Formula & Case & Functional & Remark & Result \\
\hline
TiN(100) (clean surface) & reaction MoCl5 → MoCl4* + Cl* at a full inhibitor layer of benzoic acid (bound by PhCOOH → C7H5O2* + ½ H2; 5.6 per nm²), 1.78 nm² cell & rev-vdW-DF2//r2SCAN+rVV10 & not checked against measurements; a surface atom is drawn up, over an unknown barrier; from a constrained structure, not a true saddle; the adsorbed precursor is ionized, so this holds only at about one per cell & reaction barrier from the adsorbed state 6.33 eV \\
hydroxylated monoclinic HfO$_{2}$(-111) slab with a terminal OH density of 2.3 nm⁻² and a bridging OH density of 2.3 nm⁻² & reaction C3H9OSi* + H* → C3H10OSi at a full inhibitor layer of (dimethylamino)trimethylsilane (bound by SiMe3(NMe2) + H* → SiC3H9* + C2H7N; 3.1 per nm²), 1.31 nm² cell & rev-vdW-DF2//r2SCAN+rVV10 & r2SCAN+rVV10 missed its lab check on layers' densities and losses; a lower path may exist & activation energy barrier 0.89 eV \\
OH-terminated amorphous SiO$_{2}$ (4.1 OH nm⁻²) & reaction O-H* + Mn(EtCp)2 → O-Mn(EtCp)* + EtCpH (Mn(EtCp)2 = bis(ethylcyclopentadienyl)manganese), 1.45 nm² cell & r2SCAN+rVV10 & this method missed its lab check on barriers; includes a change of spin, on which the methods differ by about 1 eV; one patch of a glass that a learned potential made; the slab has a lower form & reaction barrier from the adsorbed state 0.74 eV \\
β-Si3N4(0001) with 6.0 OH and 6.0 NH per nm², carrying the product of O-H* + Ru(dmpd)2 → O-Ru(dmpd)* + Hdmpd & reaction Ru(dmpd)* + H2 → RuH(dmpd)* + H* (with that H on an atom that held the fragment), 1.50 nm² cell & HSE06-D3(BJ)//r2SCAN+rVV10 & not checked against measurements; the precursor's own reaction is doubtful; the slab has a lower form & reaction barrier from the adsorbed state 0.76 eV; E$_{TS}$ relative to the separated reactants 0.47 eV; final-state energy with products adsorbed, relative to reactants at infinite separation 0.00 eV \\